{"compound": "amorphous InGaZnO4 of low density (5.53 g/cm³)", "system": "O atom (neighbours Ga at 1.85 Å (which has 4 O), Ga at 1.88 Å (4 O), Zn at 2.05 Å (5 O); 2.61 Å from the defect) at interstitial H (charge -1; as H on metal; nearest metals Ga at 1.7 Å, Ga at 2.0 Å, Zn at 2.9 Å, Ga at 2.9 Å and Ga at 3.4 Å)", "method": "r2SCAN", "remark": "such values missed their lab check; a learned potential made the glass; usually not the lowest form at this charge; includes a lasting rearrangement of the glass", "quadrupole coupling C_Q of ¹⁷O [MHz]": 4.40, "field-gradient asymmetry η": 0.45}